Calculated properties

Pb5SnS3Te3 [P3m1], uniaxially strained by -1.2% along [0001] / PBEsol / atomic volume 28.7 A^3/atom
Hg3GeO4 [P1], -0.75% equibiaxial strain in (100) / LDA / m_e* 0.58 m_0
TaW2Ag [Fm-3m] / EAM (force field) / atomic volume 16.9 A^3/atom
Hg3ZnS2Te2 [P3m1] / OFR2 / E_form -0.26 eV/atom
Fe2Co2Ni5Au3 [Cm] / PET-OMat-S (machine-learned potential) / atomic volume 12.8 A^3/atom
MgCdCoAs2O8 [P1], +0.8% biaxial strain in the (001) plane / PBEsol / maximum site-projected spin moment 2.574 μB / strain energy 0.590 meV atom⁻¹ / mean in-plane stress (negative in compression) 1.228 GPa
Sb4Te3 [R-3m], uniaxially strained by -3% along [11-20] / r2SCAN+D4 / strain energy 4.710 meV atom⁻¹ / longitudinal stress in uniaxial tension (+) or compression (−) -1.588 GPa
SbAl3N4 [Cm] / r2SCAN-L / calculated VBM–CBM gap 1.41 eV